Crystal & Space group & Case & expt. & Functional & Remark & Bulk elastic modulus [GPa] \\
\hline
WTa$_{6}$ & C2/m, no. 12 & - & - & SevenNet-l3i5 (machine-learned potential) & - & 204 \\
AlCu$_{2}$Ca & P6$_{3}$/mmc, no. 194 & - & - & PET-OMAD-S (machine-learned potential) & - & 53 \\
CaBaSb & P4/nmm, no. 129 & - & - & DFT (r2SCAN) & - & 30 \\
Al3Co & Immm & - & - & MACE-MPA-0 (machine-learned potential) & - & 110 \\
CoW$_{8}$ & I4/mmm, no. 139 & - & - & PET-OMat-S (machine-learned potential) & - & 266 \\
TiC & P-6m2, no. 187 & - & TiC (NaCl structure, Fm-3m): bulk modulus 242 GPa (from elastic constants) & PET-MAD-S 1.6 (machine-learned potential) & doubtful: the cell is unstable against strain in DFT & 208 \\
NiCa$_{2}$Ge$_{2}$ & C2/m, no. 12 & - & - & MACE-MPA-0 (machine-learned potential) & - & 54 \\
ScY$_{3}$Ca$_{2}$O$_{8}$ & Cm, no. 8 & - & - & MACE-MPA-0 (machine-learned potential) & - & 121 \\
MnHgNa$_{2}$Cl$_{6}$ & R3, no. 146 & - & - & PET-OMat-S (machine-learned potential) & - & 30 \\
NiKCl$_{3}$ & Pm-3m, no. 221 & fixed KHgCl$_{3}$ cell & - & hybrid DFT (HSE06) & - & 10 \\
Zn$_{2}$Ir$_{2}$La & I4/mmm, no. 139 & - & - & N12 & - & 127 \\
α-Ta$_{5}$Si$_{3}$ & - & - & - & DFT (r2SCAN) & - & 224 \\
Ir$_{4}$Hf$_{3}$Si$_{4}$ & Immm, no. 71 & - & - & SevenNet-l3i5 (machine-learned potential) & - & 230 \\
Cd$_{2}$ZrSb & I-4m2, no. 119 & - & - & PET-OMAD-S (machine-learned potential) & - & 86 \\
SnSr$_{6}$SiNF & F-43m, no. 216 & - & - & DFT (r2SCAN) & - & 42 \\
Ir$_{5}$Fe$_{2}$Si & Pbam, no. 55 & - & - & MACE-MPA-0 (machine-learned potential) & not the ground state & 282 \\